crystal	space group	functional	result
orthorhombic Ca₃Pd₃Au	Cmcm	r²SCAN	interband contribution to ε_2 at 3 eV 7.3; interband contribution to ε_2 at 5 eV 4.9
tetragonal ZnAu₂O₄	I4₁/amd	r²SCAN	per-atom electron population of the occupied Zn(3d) states 9.9; barycentre of the filled part of the Zn 3d band referenced to the valence band edge E_v -5.12 eV; per-atom electron population of the occupied Au(5d) states 8.8; barycentre of the filled part of the Au 5d band referenced to the valence band edge E_v -4.12 eV; per-atom electron population of the occupied O(2p) states 5.0; barycentre of the filled part of the O 2p band referenced to the valence band edge E_v -3.61 eV
orthorhombic Si₂Te	Cmcm	r2SCAN+rVV10	intensity reflection coefficient at 450 nm 37 %; intensity reflection coefficient at 550 nm 34 %; intensity reflection coefficient at 633 nm 32 %; intensity reflection coefficient at 650 nm 32 %
tetragonal VMoCo₆	P4/mmm	r²SCAN	mean local plus induced spin moment per V atom 0.79 Bohr magnetons
orthorhombic La₅Co₂Cu₂	Ima2	r²SCAN	mean sphere-integrated spin moment per Co atom 0.40 Bohr magnetons
orthorhombic Cu₈ZnIn₂	Immm	r²SCAN	enthalpy of formation -0.01 eV per atom
monoclinic PaNp₅S₆	C2/m	r²SCAN	first-neighbor distance r(Pa–S) 2.79 Å; first-neighbor distance r(Np–S) 2.81 Å
triclinic KHg₂SnBr₈	P1̄	r2SCAN+rVV10	calculated band gap E_g 0.34 eV
monoclinic Mo₉O₂₅	Pc	r2SCAN+U	convex hull distance ΔE_hull 5 meV atom⁻¹; mass per unit volume 4.02 g/cm³
tetragonal MgRu₂P₂	I4/mmm	r²SCAN	Ru 4d partial density of states at the Fermi level per eV per Ru atom 0.46; P 3p partial density of states at the Fermi level per eV per P atom 0.16
tetragonal Ti₂RhPd	P4/mmm	r²SCAN	net magnetic moment μ 0.00 μB per atom
tetragonal Y₂Ni₄InSi₃	P4̄m2	r²SCAN	interband contribution to ε_2 at 0.5 eV 67; interband contribution to ε_2 at 0.75 eV 35; interband contribution to ε_2 at 1 eV 20; interband contribution to ε_2 at 1.25 eV 15; interband contribution to ε_2 at 1.5 eV 11; interband contribution to ε_2 at 2 eV 13